First-principles data

r2SCAN meta-GGA gives an In atom (bonded to 6 O; 3.50 Å from the defect) at an O vacancy holding one H (charge -1; as H on metal; the missing O was bonded to 3 Ga; nearest metals Ga at 2.0 Å, Ga at 2.0 Å, Ga at 2.6 Å, In at 3.2 Å and Ga at 3.3 Å) in amorphous In-Ga-O with In:Ga = 1:2 (remark: not checked against measurements; a learned potential made the glass; metals trap two of the electrons, and in HSE06 such forms are almost never as stable as charge +1; without the cell's charged background, about 0.2 eV higher per unit of positive charge; with the core hole its sign may differ) a ΔEB(In 1s, initial state) with respect to the pristine-film In average of -0.16 eV and a defect-induced initial-state shift in the In 1s binding energy of the same atom of -0.07 eV. r2SCAN meta-GGA predicts that an In atom (bonded to 5 O; 3.45 Å from the defect) at two interstitial H from a split H2 (charge 0; as one H on metal and a hydroxyl; the metals nearest to either H are Zn at 1.6 Å, Zn at 1.7 Å, Zn at 2.5 Å, Zn at 2.5 Å and In at 2.7 Å) in amorphous In-Zn-O with In:Zn = 1:3 (remark: not checked against measurements; a learned potential made the glass; includes a lasting rearrangement of the glass; with the core hole its sign may differ) has a ΔEB(In 1s, initial state) with respect to the pristine-film In average of 0.07 eV and a defect-induced initial-state shift in the In 1s binding energy of the same atom of -0.07 eV. r2SCAN meta-GGA predicts that an In atom (neighbours O at 2.09, 2.09, 2.28, 2.31 and 2.40 Å; H at 1.89 Å; nearest metal Ga at 2.99 Å; 1.89 Å from the defect) at interstitial H (charge -1; as H on metal; nearest metals In at 1.9 Å, In at 2.0 Å, In at 2.3 Å, Ga at 3.2 Å and In at 3.3 Å) in amorphous In-Ga-O with In:Ga = 2:1 (remark: not checked against measurements; a learned potential made the glass; usually not the lowest form at this charge; without the cell's charged background, about 0.2 eV higher per unit of positive charge; with the core hole its sign may differ) has a ΔEB(In 1s, initial state) with respect to the pristine-film In average of 0.17 eV and a defect-induced initial-state shift in the In 1s binding energy of the same atom of -0.18 eV. r2SCAN meta-GGA gives an In atom (bonded to 6 O; 3.80 Å from the defect) (the lower in shift of 2 such) at an O vacancy holding one H (charge +1; as H on metal; the missing O was bonded to 3 In; nearest metals In at 2.0 Å, In at 2.3 Å, In at 3.4 Å, In at 3.6 Å and In at 3.8 Å) in amorphous In-Zn-O with In:Zn = 2:1 (remark: not checked against measurements; a learned potential made the glass; without the cell's charged background, about 0.2 eV higher per unit of positive charge; with the core hole its sign may differ) a ΔEB(In 1s, initial state) with respect to the pristine-film In average of -0.42 eV and a defect-induced initial-state shift in the In 1s binding energy of the same atom of 0.03 eV. r2SCAN meta-GGA gives an In atom (bonded to 5 O; to 6 O without the defect; 3.68 Å from the defect) at interstitial H (charge -1; as a hydroxyl; nearest metals Ga at 2.1 Å, Ga at 2.3 Å, In at 2.4 Å, Zn at 2.7 Å and Zn at 3.2 Å) in amorphous phase of In-Ga-Zn-O with 2:3:1 cation stoichiometry (remark: not checked against measurements; a learned potential made the glass; the structure isn't a minimum in HSE06; metals trap two of the electrons, and in HSE06 such forms are almost never as stable as charge +1; without the cell's charged background, about 0.2 eV higher per unit of positive charge; with the core hole its sign may differ) a ΔEB(In 1s, initial state) with respect to the pristine-film In average of 0.03 eV and a defect-induced initial-state shift in the In 1s binding energy of the same atom of -0.02 eV. r2SCAN meta-GGA predicts that an In atom (bonded to 6 O; 3.85 Å from the defect) at an O vacancy (charge 0; the missing O was bonded to 2 Ga and 2 Zn; nearest metals Zn at 1.5 Å, Ga at 1.5 Å, Zn at 2.3 Å, Ga at 2.3 Å and Ga at 3.5 Å) in amorphous phase of In-Ga-Zn-O with 1:3:2 cation stoichiometry (remark: not checked against measurements; a learned potential made the glass; with the core hole its sign may differ) has a ΔEB(In 1s, initial state) with respect to the pristine-film In average of -0.29 eV and a defect-induced initial-state shift in the In 1s binding energy of the same atom of 0.06 eV. r2SCAN meta-GGA predicts that an In atom (neighbours O at 2.04, 2.04, 2.07, 2.33 and 2.48 Å; nearest metal In at 3.25 Å; 2.59 Å from the defect) at an O vacancy (charge +2; the missing O was bonded to 4 In; nearest metals In at 2.0 Å, In at 2.6 Å, In at 2.6 Å, In at 2.7 Å and In at 3.6 Å) in amorphous phase of In-Ga-Zn-O with 4:1:1 cation stoichiometry (remark: not checked against measurements; a learned potential made the glass; includes a lasting rearrangement of the glass; without the cell's charged background, about 0.2 eV higher per unit of positive charge; with the core hole its sign may differ) has a ΔEB(In 1s, initial state) with respect to the pristine-film In average of 0.50 eV and a defect-induced initial-state shift in the In 1s binding energy of the same atom of 0.45 eV. r2SCAN meta-GGA predicts that an In atom (bonded to 6 O; 2.90 Å from the defect) at an O vacancy holding two H (charge +2; as one H on metal and a hydroxyl; the missing O was bonded to 2 In and 2 Zn; nearest metals Zn at 1.9 Å, In at 2.2 Å, In at 2.5 Å, Zn at 2.6 Å and Ga at 3.3 Å) in amorphous phase of In-Ga-Zn-O with 1:1:2 cation stoichiometry (remark: not checked against measurements; a learned potential made the glass; without the cell's charged background, about 0.2 eV higher per unit of positive charge; with the core hole its sign may differ) has a ΔEB(In 1s, initial state) with respect to the pristine-film In average of -0.19 eV and a defect-induced initial-state shift in the In 1s binding energy of the same atom of 0.38 eV. r2SCAN meta-GGA gives an In atom (bonded to 5 O; to 6 O without the defect; 3.88 Å from the defect) at an O vacancy (charge +2; the missing O was bonded to 1 In and 2 Ga; nearest metals Ga at 1.7 Å, Ga at 2.2 Å, In at 2.3 Å, Zn at 3.1 Å and In at 3.3 Å) in amorphous phase of In-Ga-Zn-O with 2:1:1 cation stoichiometry (remark: not checked against measurements; a learned potential made the glass; includes a lasting rearrangement of the glass; without the cell's charged background, about 0.2 eV higher per unit of positive charge; with the core hole its sign may differ) a ΔEB(In 1s, initial state) with respect to the pristine-film In average of 0.17 eV and a defect-induced initial-state shift in the In 1s binding energy of the same atom of 0.48 eV. r2SCAN meta-GGA predicts that an In atom (bonded to 5 O; 2.76 Å from the defect) at an O vacancy holding two H (charge +2; as one H on metal and a hydroxyl; the missing O was bonded to 4 Zn; nearest metals Zn at 1.9 Å, Zn at 2.0 Å, Zn at 2.2 Å, Zn at 2.4 Å and Zn at 2.7 Å) in amorphous In-Zn-O with In:Zn = 1:5 (remark: not checked against measurements; a learned potential made the glass; without the cell's charged background, about 0.2 eV higher per unit of positive charge; with the core hole its sign may differ) has a ΔEB(In 1s, initial state) with respect to the pristine-film In average of 0.34 eV and a defect-induced initial-state shift in the In 1s binding energy of the same atom of 0.28 eV. r2SCAN meta-GGA gives an In atom (bonded to 5 O and 1 H; to 6 O without the defect; 1.98 Å from the defect) at an O vacancy holding one H (charge +1; as H on metal; the missing O was bonded to 3 In; nearest metals In at 1.9 Å, In at 2.0 Å, In at 2.1 Å, In at 3.6 Å and In at 3.7 Å) in amorphous In-Zn-O with In:Zn = 5:1 (remark: not checked against measurements; a learned potential made the glass; without the cell's charged background, about 0.2 eV higher per unit of positive charge; with the core hole its sign may differ) a ΔEB(In 1s, initial state) with respect to the pristine-film In average of 0.39 eV and a defect-induced initial-state shift in the In 1s binding energy of the same atom of 0.48 eV. r2SCAN meta-GGA gives an In atom (bonded to 6 O; 3.77 Å from the defect) at an O vacancy holding one H (charge +1; as H on metal; the missing O was bonded to 3 In and 1 Ga; nearest metals In at 2.0 Å, In at 2.4 Å, Ga at 2.5 Å, In at 2.6 Å and In at 2.8 Å) in amorphous In-Ga-O with In:Ga = 3:1 (remark: not checked against measurements; a learned potential made the glass; includes a lasting rearrangement of the glass; without the cell's charged background, about 0.2 eV higher per unit of positive charge; with the core hole its sign may differ) a ΔEB(In 1s, initial state) with respect to the pristine-film In average of 0.14 eV and a defect-induced initial-state shift in the In 1s binding energy of the same atom of -0.06 eV. r2SCAN meta-GGA predicts that an In atom (bonded to 6 O; 3.75 Å from the defect) at an O vacancy holding two H (charge 0; as two H on metals; the missing O was bonded to 2 In and 1 Ga; nearest metals In at 1.8 Å, Ga at 2.0 Å, In at 2.9 Å, Zn at 3.1 Å and In at 3.3 Å) in amorphous phase of In-Ga-Zn-O with 3:1:1 cation stoichiometry (remark: not checked against measurements; a learned potential made the glass; includes a lasting rearrangement of the glass; with the core hole its sign may differ) has a ΔEB(In 1s, initial state) with respect to the pristine-film In average of 0.55 eV and a defect-induced initial-state shift in the In 1s binding energy of the same atom of 0.10 eV. r2SCAN meta-GGA predicts that an In atom (bonded to 5 O; 3.09 Å from the defect) at interstitial H (charge +1; as a hydroxyl; nearest metals In at 2.5 Å, Ga at 2.7 Å, In at 2.7 Å, In at 2.8 Å and Ga at 2.9 Å) in amorphous In-Ga-O with In:Ga = 1:1 (remark: not checked against measurements; a learned potential made the glass; without the cell's charged background, about 0.2 eV higher per unit of positive charge; with the core hole its sign may differ) has a ΔEB(In 1s, initial state) with respect to the pristine-film In average of 0.40 eV and a defect-induced initial-state shift in the In 1s binding energy of the same atom of 0.03 eV. r2SCAN meta-GGA gives an In atom (bonded to 5 O and 1 H; to 6 O without the defect; 1.94 Å from the defect) at an O vacancy holding one H (charge -1; as H on metal; the missing O was bonded to 3 In and 1 Zn; nearest metals In at 2.1 Å, Zn at 2.3 Å, In at 2.4 Å, In at 2.4 Å and In at 3.1 Å) in amorphous phase of In-Ga-Zn-O with 1:3:6 cation stoichiometry (remark: not checked against measurements; a learned potential made the glass; it may ionize in a larger cell; metals trap two of the electrons, and in HSE06 such forms are almost never as stable as charge +1; without the cell's charged background, about 0.2 eV higher per unit of positive charge; with the core hole its sign may differ) a ΔEB(In 1s, initial state) with respect to the pristine-film In average of -0.21 eV and a defect-induced initial-state shift in the In 1s binding energy of the same atom of 0.06 eV. r2SCAN meta-GGA predicts that an In atom (bonded to 4 O; 2.99 Å from the defect) at interstitial H (charge -1; as H on metal; nearest metals Zn at 1.6 Å, Ga at 2.9 Å, In at 3.0 Å, Zn at 3.0 Å and In at 3.5 Å) in amorphous In-Ga-Zn oxide (In:Ga:Zn = 2:1:2) (remark: not checked against measurements; a learned potential made the glass; usually not the lowest form at this charge; without the cell's charged background, about 0.2 eV higher per unit of positive charge; with the core hole its sign may differ) has a ΔEB(In 1s, initial state) with respect to the pristine-film In average of 0.28 eV and a defect-induced initial-state shift in the In 1s binding energy of the same atom of -0.13 eV. r2SCAN meta-GGA gives an In atom (bonded to 5 O; to 6 O without the defect; 2.25 Å from the defect) at an O vacancy (charge +2; the missing O was bonded to 3 In; nearest metals In at 2.3 Å, In at 2.3 Å, In at 2.6 Å, In at 3.0 Å and In at 3.5 Å) in amorphous In2O3 (remark: not checked against measurements; a learned potential made the glass; includes a lasting rearrangement of the glass; without the cell's charged background, about 0.2 eV higher per unit of positive charge; with the core hole its sign may differ) a ΔEB(In 1s, initial state) with respect to the pristine-film In average of 0.64 eV and a defect-induced initial-state shift in the In 1s binding energy of the same atom of 0.41 eV. r2SCAN meta-GGA gives an In atom (bonded to 5 O and 1 H; to 5 O without the defect; 2.34 Å from the defect) at an O vacancy with one H 2.4 Å away (charge -1; as H on metal; the missing O was bonded to 2 In, 1 Ga and 1 Zn; the metals nearest to the vacant site are In at 1.5 Å, In at 1.8 Å, Zn at 2.6 Å, Ga at 2.9 Å and Zn at 3.7 Å) in amorphous phase of In-Ga-Zn-O with 5:1:3 cation stoichiometry (remark: not checked against measurements; a learned potential made the glass; it may ionize in a larger cell; metals trap two of the electrons, and in HSE06 such forms are almost never as stable as charge +1; without the cell's charged background, about 0.2 eV higher per unit of positive charge; with the core hole its sign may differ) a ΔEB(In 1s, initial state) with respect to the pristine-film In average of 0.07 eV and a defect-induced initial-state shift in the In 1s binding energy of the same atom of -0.12 eV. r2SCAN meta-GGA gives an In atom (neighbours O at 2.18, 2.23, 2.24, 2.25 and 2.30 Å; H at 1.77 Å; nearest metal Zn at 2.96 Å; 1.77 Å from the defect) at interstitial H (charge -1; as H on metal; nearest metals In at 1.8 Å, In at 1.9 Å, In at 2.8 Å, Ga at 3.1 Å and In at 3.5 Å) in amorphous phase of In-Ga-Zn-O with 5:1:6 cation stoichiometry (remark: not checked against measurements; a learned potential made the glass; usually not the lowest form at this charge; includes a lasting rearrangement of the glass; without the cell's charged background, about 0.2 eV higher per unit of positive charge; with the core hole its sign may differ) a ΔEB(In 1s, initial state) with respect to the pristine-film In average of -0.08 eV and a defect-induced initial-state shift in the In 1s binding energy of the same atom of -0.11 eV. r2SCAN meta-GGA gives an In atom (bonded to 5 O; 3.80 Å from the defect) at an O vacancy holding one H (charge -1; as H on metal; the missing O was bonded to 4 In; nearest metals In at 2.0 Å, In at 2.4 Å, Zn at 2.6 Å, In at 2.8 Å and In at 2.8 Å) in amorphous phase of In-Ga-Zn-O with 10:1:1 cation stoichiometry (remark: not checked against measurements; a learned potential made the glass; it may ionize in a larger cell; metals trap two of the electrons, and in HSE06 such forms are almost never as stable as charge +1; includes a lasting rearrangement of the glass; without the cell's charged background, about 0.2 eV higher per unit of positive charge; with the core hole its sign may differ) a ΔEB(In 1s, initial state) with respect to the pristine-film In average of -0.26 eV and a defect-induced initial-state shift in the In 1s binding energy of the same atom of 0.04 eV. r2SCAN meta-GGA gives an In atom (with a share of the trapped electrons; neighbours O at 2.25, 2.30, 2.31, 2.34 and 2.44 Å; nearest metal In at 3.09 Å; 3.0 Å from the defect) at interstitial H (charge -1; as a hydroxyl; nearest metals Ga at 2.5 Å, In at 2.7 Å, In at 2.9 Å, In at 2.9 Å and In at 3.0 Å) in amorphous phase of In-Ga-Zn-O with 3:2:1 cation stoichiometry (remark: not checked against measurements; a learned potential made the glass; it may ionize in a larger cell; metals trap two of the electrons, and in HSE06 such forms are almost never as stable as charge +1; includes a lasting rearrangement of the glass; without the cell's charged background, about 0.2 eV higher per unit of positive charge; with the core hole its sign may differ) a ΔEB(In 1s, initial state) with respect to the pristine-film In average of 0.54 eV and a defect-induced initial-state shift in the In 1s binding energy of the same atom of -0.05 eV. r2SCAN meta-GGA gives an In atom (bonded to 5 O; 3.19 Å from the defect) at interstitial H (charge -1; as H on metal; nearest metals In at 1.9 Å, Zn at 2.0 Å, In at 2.2 Å, In at 3.2 Å and In at 3.2 Å) in amorphous In-Zn-O with In:Zn = 1:2 (remark: not checked against measurements; a learned potential made the glass; usually not the lowest form at this charge; without the cell's charged background, about 0.2 eV higher per unit of positive charge; with the core hole its sign may differ) a ΔEB(In 1s, initial state) with respect to the pristine-film In average of -0.07 eV and a defect-induced initial-state shift in the In 1s binding energy of the same atom of 0.00 eV. r2SCAN meta-GGA predicts that an In atom (bonded to 6 O; 3.63 Å from the defect) at an O vacancy holding one H (charge -1; as H on metal; the missing O was bonded to 1 In and 2 Ga; nearest metals Ga at 1.8 Å, Ga at 2.0 Å, In at 2.5 Å, Zn at 3.3 Å and Ga at 3.4 Å) in amorphous phase of In-Ga-Zn-O with 1:4:1 cation stoichiometry (remark: not checked against measurements; a learned potential made the glass; it may ionize in a larger cell; metals trap two of the electrons, and in HSE06 such forms are almost never as stable as charge +1; without the cell's charged background, about 0.2 eV higher per unit of positive charge; with the core hole its sign may differ) has a ΔEB(In 1s, initial state) with respect to the pristine-film In average of -0.19 eV and a defect-induced initial-state shift in the In 1s binding energy of the same atom of -0.09 eV. r2SCAN meta-GGA gives an In atom (with a share of the trapped electrons; neighbours O at 2.12, 2.14, 2.15 and 2.22 Å; nearest metal In at 2.81 Å; 2.49 Å from the defect) at an O vacancy holding one H (charge -1; as H on metal; the missing O was bonded to 3 In and 1 Zn; nearest metals Zn at 2.1 Å, In at 2.3 Å, In at 2.5 Å, In at 2.5 Å and In at 2.8 Å) in low-density amorphous structure of InGaZnO₄ at 5.53 grams per cubic centimetre (remark: not checked against measurements; a learned potential made the glass; it may ionize in a larger cell; metals trap two of the electrons, and in HSE06 such forms are almost never as stable as charge +1; without the cell's charged background, about 0.2 eV higher per unit of positive charge; with the core hole its sign may differ) a ΔEB(In 1s, initial state) with respect to the pristine-film In average of 0.06 eV and a defect-induced initial-state shift in the In 1s binding energy of the same atom of 0.43 eV.